Computed values

| crystal | symmetry | system | functional | remark | highest Γ-point phonon frequency [cm-1] |
|---|---|---|---|---|---|
| GeSi2C3 | P3m1 | on the lattice of TiSi2C3 | DFT (r2SCAN) | without LO-TO splitting | 882 |
| BeZn5Se6 | P3m1 | - | PET-MAD-S 1.6 (machine-learned potential) | without LO-TO splitting | 523 |